Computed values

Ti$_{3}$TaSn$_{2}$ (space group Cmmm, No. 65); r2SCAN; elastic stiffness constant C$_{44}$: 75.7 GPa; elastic stiffness constant C$_{55}$: 93.5 GPa; elastic stiffness constant C$_{66}$: 58.8 GPa